Calculated properties

- ScRhPt2 (P4/mmm): hybrid DFT (HSE06) N(E) within ~0.4 eV of E$_F$ 0.597 states/eV per atom
- Fe$_4$Co$_3$PtNi$_2$ (Amm2, #38), neutral vacancy on the platinum sublattice ($\mathrm{V_{Pt}}$), 50-atom cell, chemical potentials of the pure elements: MACE-MPA-0 (machine-learned potential) formation enthalpy 2.21 eV
- TaMnIrRh (I$\bar{4}$m2, #119), chromium at the manganese position ($\mathrm{Cr_{Mn}}$), 1/8 substitution: DFT (PBEsol) unit cell dimension a 3.905 angstrom, c lattice constant 7.451 angstrom, ⟨d⟩ from the doped site to its 12 NNs 2.723 angstrom, ΔV/V (per-atom volumes) 0.040 %
- Ge$_2$Si(100) slab (Cmc2$_1$, #36), 11.8 Å film with H-terminated surfaces: DFT-LDA IP 4.41 eV
- Rb$_2$K$_4$Tl$_2$SeCl$_7$ (P1, #1), long dopant–dopant distance: r2SCAN+D3(BJ)-ATM (remark: doubtful: it includes the strain energy of another functional's geometry) E(pair) − E(isolated defects) -1.665 eV
- LiUO$_3$(11$\bar{2}$0) slab (R3c, #161), t$_{film}$ = 8.1 Å: DFT (PBEsol) electron affinity χ 3.37 eV
- Ti$_3$Co (Cmcm, #63): DFT (PBEsol) N(E) within ~0.4 eV of E$_F$ 1.294 states/eV per atom
- tetragonal zirconium dioxide, rhenium at the zirconium position ($\mathrm{Re_{Zr}}$), 1/16 substitution: AM05 calculated widest band gap in the vicinity of the Fermi level 2.384 eV, calculated energy gap between occupied and unoccupied states 0.000 eV; vs measured: undoped ZrO2 (tetragonal, P42/nmc): band gap = 5.8 eV
- TiMoAl$_2$(010) slab (Imm2, #44), t$_{film}$ = 12.6 Å: optB88-vdW (remark: doubtful: it includes the strain energy of another functional's geometry) surface energy per unit area 1.88 J/m²
- WIr$_2$In (P4/mmm, #123), lead at the indium position ($\mathrm{Pb_{In}}$), 1/8 substitution: DFT (PBEsol) N(E) within ~0.4 eV of E$_F$ 0.475 states/eV per atom
- Hf$_6$AlN(11$\bar{2}$0) slab (R$\bar{3}$, #148), t$_{film}$ = 12.4 Å: DFT (PBEsol) vacuum work function 3.70 eV
- CdIn$_7$Sn (Fmm2, #42): DFT (PBEsol) average bond length from Sn to its 12 closest atoms 3.292 angstrom
- Li$_5$NBr$_2$(010) slab (Immm, #71), t$_{film}$ = 9.0 Å: DFT (PBEsol) ⟨d$_{NN}$⟩ 2.053 angstrom, film thickness (nucleus to nucleus) 8.006 angstrom, min. internuclear distance 1.860 angstrom
- Ta$_4$GaB (P4/mcc, #124): DFT (PBEsol) (remark: without LO-TO splitting) highest Γ-point phonon frequency 587 cm-1
- CrPd$_6$In (P4/mmm, #123), neutral antisite indium on the chromium sublattice ($\mathrm{In_{Cr}}$), supercell of 32 atoms: DFT (r2SCAN) N(E) within ~0.4 eV of E$_F$ 0.850 states/eV per atom, spin polarization near E$_F$ 9.27 %, total spin magnetic moment of the cell 3.174 μB, largest atomic spin magnetic moment 3.508 μB
- Co5Pd2Ni (R3m), Al substituting for Co (site 2 of 5), 20% Al: MS-B86bl N(E) within ~0.4 eV of E$_F$ 0.924 states/eV per atom, spin polarization near E$_F$ -58.54 %, total spin magnetic moment of the cell 8.055 μB, largest atomic spin magnetic moment 1.930 μB
- SnCSi6 (I212121): r2SCAN-L (remark: doubtful: it includes the strain energy of another functional's geometry) formation energy referenced to the P$\bar{4}$m2 phases of CSi$_3$ and SnSi$_3$ 55.46 meV/atom
- MgSc$_2$Sn$_2$(100) slab (P4/mbm, #127), t$_{film}$ = 7.4 Å: DFT-LDA vacuum work function 3.64 eV
- GaBP$_2$(11$\bar{2}$0) slab (P3m1, #156), t$_{film}$ = 3.5 Å: DFT (PBEsol) electron affinity χ 4.19 eV
- Au$_3$Ag (I4/mmm, #139): DFT (r2SCAN) E$_{form}$ -0.06 eV per atom
- Nb$_8$Ge (Fmmm, #69): DFT (r2SCAN) unit cell dimension a 4.639 angstrom, lattice parameter b 9.814 angstrom, c lattice constant 13.99 angstrom
- CaSc$_2$In$_9$ (P4/mmm, #123), neutral hydrogen interstitial defect ($\mathrm{H_{i}}$), supercell of 24 atoms: MS-PBEl N(E) within ~0.4 eV of E$_F$ 0.437 states/eV per atom
- RhNiCuZn (F-43m), Cd substituting for Cu, 1 in 8: optPBE-vdW N(E) within ~0.4 eV of E$_F$ 1.188 states/eV per atom
- MgSc2Pd4Sn (R-3m): hybrid DFT (HSE06) calculated energy band gap 0.00 eV
- InGa3P4 (P-4m2), neutral Ga-on-In antisite, 32-atom cell, from the pure elements: DFT (PBEsol) formation enthalpy -0.46 eV
- CaIrSn(100) slab (P4/nmm, #129), t$_{film}$ = 11.0 Å: DFT (r2SCAN) ⟨d$_{NN}$⟩ 2.727 angstrom, film thickness (nucleus to nucleus) 9.509 angstrom, min. internuclear distance 2.606 angstrom
- Ta$_3$Ti$_2$Ru$_7$ (P$\bar{3}$m1, #164): DFT (r2SCAN) average volume per atom 15.6 Å³ per atom
- Cu3Sn2Bi (P63/mmc), In substituting for Sn, 1 in 12: SG4 N(E) within ~0.4 eV of E$_F$ 0.387 states/eV per atom
- Pb$_2$SnSSe$_2$(010) slab (Imm2, #44), t$_{film}$ = 12.0 Å: PET-OMAD-S (machine-learned potential) surface energy per unit area 0.19 J/m²
- β-As2Te3 (R-3m): DFT-LDA calculated widest band gap in the vicinity of the Fermi level 0.218 eV, calculated energy gap between occupied and unoccupied states 0.218 eV; vs measured: As2Te3 (C2/m): band gap = 1.0 eV (298 K)
- CsKMnCl$_4$Br$_2$ (I$\bar{4}$m2, #119): DFT-LDA largest atomic spin magnetic moment 2.781 μB, MAE (positive for easy axis) -0.063 meV/atom, magnetocrystalline anisotropy constant K (K > 0 for an easy axis) -0.360 MJ/m³, m$_L$ (most magnetic element) -0.001 μB
- PH$_4$I (P4/nmm, #129): r2SCAN+D3(BJ) E$_{form}$ -0.21 eV per atom; vs measured: formation enthalpy = -69 kJ/mol (tetragonal, 298 K)